Calculated properties

TlPbBr3 (R3c)
functional: BEEF-vdW
computed band-gap energy: 2.67 eV

ordered CaGa0.5Al0.5 (Cmcm)
functional: HSE
computed band-gap energy: 0.00 eV

WAs2 (C2/m), (010)-plane biaxial strain: +2.4%
functional: r2SCAN+SOC
near-Fermi-level density of states (DOS, window half-width ≈ 0.2 eV): 0.373 states/eV per atom

Y2RuSi (Amm2)
functional: WC
volume per atom: 21.2 Å³ per atom

Al4AsSb3 (Amm2), at 1 GPa
functional: PET-OMat-S (machine-learned potential)
lattice thermal conductivity at 300 K, averaged over x, y and z: 28.60 W/(m·K)
isotopically pure lattice thermal conductivity κ_pure at 300 K, averaged over x, y and z: 29.10 W/(m·K)

Al2Se3 (Cc), (001)-plane biaxial strain: -2%
functional: r²SCAN
a-axis lattice constant: 11.58 Å
b lattice parameter: 6.641 Å
cell length c: 7.395 Å
theoretical density: 3.940 g/cm³
average nearest-neighbour interatomic distance: 2.352 Å
d_min(Al–first shell): 2.303 Å
experimental value: unstrained Al2Se3 (monoclinic, Cc): density 3.91 g/cm³

Rb2AcYTe4 (P2/m)
functional: rMGGAC
computed Eg (direct): 2.303 eV

ordered Zr0.25Ti0.75Si (Cm)
functional: GGA-PBEsol
remark: doubtful: it relaxed to a cell whose proportions differ from the given one's by over 8%
incompressibility: 152 GPa